a-InGaZnO4 at a low density of 5.53 g/cm³, In atom (with a share of the trapped electrons; neighbours O at 2.07, 2.22, 2.32, 2.58 and 2.60 Å; nearest metal Ga at 2.69 Å; 1.82 Å from the defect) at an O vacancy (charge 0; the missing O was bonded to 2 In and 1 Ga; nearest metals Ga at 1.2 Å, In at 1.8 Å, In at 2.6 Å, Ga at 3.3 Å and Zn at 3.6 Å)
functional: DFT (r2SCAN)
remark: a learned potential made the glass
gain of s electrons in the atom's sphere (relative to the same atom without the defect): 0.14